DFT results

A tin atom occupying a gallium lattice site next to an oxygen monovacancy in beta-Ga2O3 [No. 12] (ground-state configuration in each charge state) was studied in DFT-r2SCAN (remark: not checked against measurements), where its lowest eigenvalue of the elastic dipole tensor in charge state +1, with the Fermi level at the VBM (positive for lattice expansion) equals 0.1 eV, its second-largest principal value of the elastic dipole tensor P_ij at q = +1 with the Fermi level at the valence band edge (positive sign for expansion) equals 1.4 eV and its largest principal elastic dipole component, q = +1, Fermi level referenced to and set at the VBM (positive sign for lattice dilation) equals 5.8 eV.
A substitutional lithium atom in diamond (C) (ground-state configuration in each charge state) was studied in DFT-r2SCAN (remark: the spin is unsure), where its lowest eigenvalue of the elastic dipole tensor in charge state +1, with the Fermi level at the VBM (positive for lattice expansion) equals 4.1 eV, its second-largest principal value of the elastic dipole tensor P_ij at q = +1 with the Fermi level at the valence band edge (positive sign for expansion) equals 21.8 eV and its largest principal elastic dipole component, q = +1, Fermi level referenced to and set at the VBM (positive sign for lattice dilation) equals 21.8 eV.
Within DFT-HSE06, Sn on Zr's site in monoclinic ZrO2 [P21/c] (in its lowest form at each charge) (remark: not checked against measurements) is found to have a lowest eigenvalue of the elastic dipole tensor in charge state -2, with the Fermi level at the VBM (positive for lattice expansion) of 12.3 eV, a second-largest principal value of the elastic dipole tensor P_ij at q = -2 with the Fermi level at the valence band edge (positive sign for expansion) of 16.7 eV and a largest principal elastic dipole component, q = -2, Fermi level referenced to and set at the VBM (positive sign for lattice dilation) of 24.2 eV.
A zinc monovacancy next to hydrogen at an interstitial site in ZnGaInO4 [No. 10] (ordered cation sublattice, most stable configuration taken separately for each charge state) was studied in DFT-r2SCAN (remark: not checked against measurements), where its lowest eigenvalue of the elastic dipole tensor in charge state -1, with the Fermi level at the VBM (positive for lattice expansion) equals -8.7 eV, its second-largest principal value of the elastic dipole tensor P_ij at q = -1 with the Fermi level at the valence band edge (positive sign for expansion) equals -0.6 eV and its largest principal elastic dipole component, q = -1, Fermi level referenced to and set at the VBM (positive sign for lattice dilation) equals 0.5 eV.
A palladium atom occupying a titanium lattice site in delta-TiN was studied in DFT-r2SCAN (remark: not checked against measurements), where its minimum principal component of the elastic dipole tensor (positive = expansive) equals 8.4 eV, its intermediate eigenvalue of the elastic dipole tensor (positive for lattice expansion) equals 8.4 eV and its P_1 (elastic dipole principal values ordered P_1 ≥ P_2 ≥ P_3, positive for dilatation of the crystal) equals 11.6 eV.
Hf on Mg's site in MgO [Fm-3m] (in its lowest form at each charge) was studied in DFT-HSE06 (remark: the supercell may bias an open shell's anisotropy; not checked against measurements), where its P_min (q = 0), lowest principal value of the elastic dipole tensor P_ij (P > 0 for expansion) equals 7.3 eV, its intermediate eigenvalue of the elastic dipole tensor in charge state 0 (positive for lattice expansion) equals 9.2 eV and its elastic dipole tensor, max. principal value (q = 0, > 0 for expansion) equals 13.7 eV.
A platinum atom occupying a silicon lattice site in alpha-quartz SiO2 (ground-state configuration in each charge state) was studied in HSEsol (remark: the supercell may bias an open shell's anisotropy; not checked against measurements), where its P_min (q = 0), lowest principal value of the elastic dipole tensor P_ij (P > 0 for expansion) equals -0.8 eV, its intermediate eigenvalue of the elastic dipole tensor in charge state 0 (positive for lattice expansion) equals 4.2 eV and its elastic dipole tensor, max. principal value (q = 0, > 0 for expansion) equals 13.8 eV.
Within DFT-PBEsol, gallium at an interstitial site in zircon-type HfSiO4 (in the energetically most favorable arrangement on its migration route) (remark: not checked against measurements) is found to have a lowest eigenvalue of the elastic dipole tensor in charge state +3, with the Fermi level at the VBM (positive for lattice expansion) of 11.6 eV, a second-largest principal value of the elastic dipole tensor P_ij at q = +3 with the Fermi level at the valence band edge (positive sign for expansion) of 12.7 eV and a largest principal elastic dipole component, q = +3, Fermi level referenced to and set at the VBM (positive sign for lattice dilation) of 21.6 eV.
Within DFT-r2SCAN, a fluorine atom occupying an oxygen lattice site next to an oxygen monovacancy in corundum (Al2O3) (in the energetically most favorable arrangement on its migration route) (remark: a rival form or path lies close; a doubtful electronic state; not checked against measurements) is found to have a lowest eigenvalue of the elastic dipole tensor in charge state +1, with the Fermi level at the VBM (positive for lattice expansion) of -5.0 eV, a second-largest principal value of the elastic dipole tensor P_ij at q = +1 with the Fermi level at the valence band edge (positive sign for expansion) of -1.8 eV and a largest principal elastic dipole component, q = +1, Fermi level referenced to and set at the VBM (positive sign for lattice dilation) of 5.9 eV.
Within DFT-HSE06, an indium atom occupying a silicon lattice site in 4H-SiC (ground-state configuration in each charge state) (remark: not checked against measurements) is found to have a lowest eigenvalue of the elastic dipole tensor in charge state -1, with the Fermi level at the VBM (positive for lattice expansion) of 14.1 eV, a second-largest principal value of the elastic dipole tensor P_ij at q = -1 with the Fermi level at the valence band edge (positive sign for expansion) of 14.1 eV and a largest principal elastic dipole component, q = -1, Fermi level referenced to and set at the VBM (positive sign for lattice dilation) of 18.0 eV.
A chlorine atom occupying an arsenic lattice site in ZB GaAs (ground-state configuration in each charge state) was studied in DFT-HSE06, where its P_min (q = 0), lowest principal value of the elastic dipole tensor P_ij (P > 0 for expansion) equals -8.3 eV, its intermediate eigenvalue of the elastic dipole tensor in charge state 0 (positive for lattice expansion) equals 2.9 eV and its elastic dipole tensor, max. principal value (q = 0, > 0 for expansion) equals 8.2 eV.
Within DFT-r2SCAN, a vacancy of Sc next to interstitial H in cubic Sc2O3 [Ia-3] (in its lowest form at each charge) (remark: not checked against measurements) is found to have a P_min (q = 0), lowest principal value of the elastic dipole tensor P_ij (P > 0 for expansion) of -2.8 eV, an intermediate eigenvalue of the elastic dipole tensor in charge state 0 (positive for lattice expansion) of 7.4 eV and an elastic dipole tensor, max. principal value (q = 0, > 0 for expansion) of 10.3 eV.
Gallium at an interstitial site in hexagonal La2O3 [No. 164] (in the energetically most favorable arrangement on its migration route) was studied in DFT-r2SCAN (remark: a rival form or path lies close; not checked against measurements), where its lowest eigenvalue of the elastic dipole tensor in charge state +1, with the Fermi level at the VBM (positive for lattice expansion) equals 8.3 eV, its second-largest principal value of the elastic dipole tensor P_ij at q = +1 with the Fermi level at the valence band edge (positive sign for expansion) equals 8.9 eV and its largest principal elastic dipole component, q = +1, Fermi level referenced to and set at the VBM (positive sign for lattice dilation) equals 17.3 eV.
A substitutional boron atom next to carbon at an interstitial site in diamond cubic Si (ground-state configuration in each charge state) was studied in DD-r2SCAN, where its lowest eigenvalue of the elastic dipole tensor in charge state -1, with the Fermi level at the VBM (positive for lattice expansion) equals -10.0 eV, its second-largest principal value of the elastic dipole tensor P_ij at q = -1 with the Fermi level at the valence band edge (positive sign for expansion) equals -5.4 eV and its largest principal elastic dipole component, q = -1, Fermi level referenced to and set at the VBM (positive sign for lattice dilation) equals 8.3 eV.
Oxygen at an interstitial site next to oxygen at an interstitial site in zincblende Si0.5Ge0.5 (ordered alloy, ground-state structure in each charge state) was studied in DFT-HSE06 (remark: not checked against measurements), where its P_min (q = 0), lowest principal value of the elastic dipole tensor P_ij (P > 0 for expansion) equals 5.2 eV, its intermediate eigenvalue of the elastic dipole tensor in charge state 0 (positive for lattice expansion) equals 11.0 eV and its elastic dipole tensor, max. principal value (q = 0, > 0 for expansion) equals 17.0 eV.
Ge on Al's site next to a vacancy of Al in wurtzite AlN [P63mc] (in its lowest form at each charge) was studied in DFT-HSE06 (remark: not checked against measurements), where its P_min (q = 0), lowest principal value of the elastic dipole tensor P_ij (P > 0 for expansion) equals 3.5 eV, its intermediate eigenvalue of the elastic dipole tensor in charge state 0 (positive for lattice expansion) equals 4.5 eV and its elastic dipole tensor, max. principal value (q = 0, > 0 for expansion) equals 7.6 eV.
Iridium at an interstitial site in wurtzite GaN [No. 186] (ground-state configuration in each charge state) was studied in DD-r2SCAN (remark: not checked against measurements), where its lowest eigenvalue of the elastic dipole tensor in charge state +3, with the Fermi level at the VBM (positive for lattice expansion) equals 9.8 eV, its second-largest principal value of the elastic dipole tensor P_ij at q = +3 with the Fermi level at the valence band edge (positive sign for expansion) equals 26.7 eV and its largest principal elastic dipole component, q = +3, Fermi level referenced to and set at the VBM (positive sign for lattice dilation) equals 26.7 eV.
Within DFT-r2SCAN, a gallium atom occupying a nickel lattice site in MnP-type NiSi [No. 62] (remark: not checked against measurements) is found to have a minimum principal component of the elastic dipole tensor (positive = expansive) of 5.8 eV, an intermediate eigenvalue of the elastic dipole tensor (positive for lattice expansion) of 9.7 eV and a P_1 (elastic dipole principal values ordered P_1 ≥ P_2 ≥ P_3, positive for dilatation of the crystal) of 12.3 eV.
A zinc atom occupying a silicon lattice site in Si2N2O [No. 36] (ground-state configuration in each charge state) was studied in DD-r2SCAN (remark: the supercell may bias an open shell's anisotropy; not checked against measurements), where its lowest eigenvalue of the elastic dipole tensor in charge state -1, with the Fermi level at the VBM (positive for lattice expansion) equals 5.9 eV, its second-largest principal value of the elastic dipole tensor P_ij at q = -1 with the Fermi level at the valence band edge (positive sign for expansion) equals 13.0 eV and its largest principal elastic dipole component, q = -1, Fermi level referenced to and set at the VBM (positive sign for lattice dilation) equals 15.0 eV.
Within RPBE, a vanadium atom occupying a titanium lattice site next to a titanium monovacancy in C54 TiSi2 [No. 70] (in the energetically most favorable arrangement on its migration route) (remark: a rival form or path lies close; not checked against measurements) is found to have a minimum principal component of the elastic dipole tensor (positive = expansive) of -9.5 eV, an intermediate eigenvalue of the elastic dipole tensor (positive for lattice expansion) of -7.1 eV and a P_1 (elastic dipole principal values ordered P_1 ≥ P_2 ≥ P_3, positive for dilatation of the crystal) of -5.1 eV.
A boron atom occupying a silicon lattice site next to a silicon monovacancy in CaF2-type NiSi2 (in the energetically most favorable arrangement on its migration route) was studied in DFT-PBEsol (remark: not checked against measurements), where its minimum principal component of the elastic dipole tensor (positive = expansive) equals -21.4 eV, its intermediate eigenvalue of the elastic dipole tensor (positive for lattice expansion) equals -20.9 eV and its P_1 (elastic dipole principal values ordered P_1 ≥ P_2 ≥ P_3, positive for dilatation of the crystal) equals -20.1 eV.
Within DD-r2SCAN, a hafnium self-interstitial in baddeleyite-type HfO2 (ground-state configuration in each charge state) (remark: the supercell may bias an open shell's anisotropy; not checked against measurements) is found to have a lowest eigenvalue of the elastic dipole tensor in charge state +3, with the Fermi level at the VBM (positive for lattice expansion) of 14.3 eV, a second-largest principal value of the elastic dipole tensor P_ij at q = +3 with the Fermi level at the valence band edge (positive sign for expansion) of 26.4 eV and a largest principal elastic dipole component, q = +3, Fermi level referenced to and set at the VBM (positive sign for lattice dilation) of 30.6 eV.
Within DFT-r2SCAN, manganese at an interstitial site in anatase (TiO2) (in the energetically most favorable arrangement on its migration route) (remark: the supercell may bias an open shell's anisotropy; not checked against measurements) is found to have a lowest eigenvalue of the elastic dipole tensor in charge state +3, with the Fermi level at the VBM (positive for lattice expansion) of 9.5 eV, a second-largest principal value of the elastic dipole tensor P_ij at q = +3 with the Fermi level at the valence band edge (positive sign for expansion) of 17.5 eV and a largest principal elastic dipole component, q = +3, Fermi level referenced to and set at the VBM (positive sign for lattice dilation) of 18.4 eV.
Within DFT-HSE06, Si on Ga's site next to interstitial H in CuAu-I ordered InGaAs2 [P-4m2] (an ordered alloy, in its lowest form at each charge) (remark: not checked against measurements) is found to have a P_min (q = 0), lowest principal value of the elastic dipole tensor P_ij (P > 0 for expansion) of -1.3 eV, an intermediate eigenvalue of the elastic dipole tensor in charge state 0 (positive for lattice expansion) of -0.6 eV and an elastic dipole tensor, max. principal value (q = 0, > 0 for expansion) of 0.7 eV.
Within DFT-HSE06, a phosphorus atom occupying a silicon lattice site next to hydrogen at an interstitial site in β-Si3N4 [No. 176] (ground-state configuration in each charge state) (remark: the pair may not be bound; not checked against measurements) is found to have a lowest eigenvalue of the elastic dipole tensor in charge state +2, with the Fermi level at the VBM (positive for lattice expansion) of -4.0 eV, a second-largest principal value of the elastic dipole tensor P_ij at q = +2 with the Fermi level at the valence band edge (positive sign for expansion) of -0.5 eV and a largest principal elastic dipole component, q = +2, Fermi level referenced to and set at the VBM (positive sign for lattice dilation) of 1.2 eV.
F on O's site next to interstitial H in HfZrO4 [Pc] (an ordered alloy, in its lowest form at each charge) was studied in DFT-HSE06 (remark: the pair may not be bound; not checked against measurements), where its lowest eigenvalue of the elastic dipole tensor in charge state +2, with the Fermi level at the VBM (positive for lattice expansion) equals -1.6 eV, its second-largest principal value of the elastic dipole tensor P_ij at q = +2 with the Fermi level at the valence band edge (positive sign for expansion) equals 5.4 eV and its largest principal elastic dipole component, q = +2, Fermi level referenced to and set at the VBM (positive sign for lattice dilation) equals 8.1 eV.
Within DFT-PBEsol, hydrogen at an interstitial site in wurtzite BeO (in the energetically most favorable arrangement on its migration route) (remark: not checked against measurements) is found to have a lowest eigenvalue of the elastic dipole tensor in charge state -1, with the Fermi level at the VBM (positive for lattice expansion) of 7.2 eV, a second-largest principal value of the elastic dipole tensor P_ij at q = -1 with the Fermi level at the valence band edge (positive sign for expansion) of 9.6 eV and a largest principal elastic dipole component, q = -1, Fermi level referenced to and set at the VBM (positive sign for lattice dilation) of 9.6 eV.